Computed values

formula & space group & theory & highest Gamma-point phonon wavenumber of the calculated cell [cm-1] \\
\hline
KNaCdTe$_2$ & I$\bar{4}$m2, no. 119 & PBEsol & 217.8 \\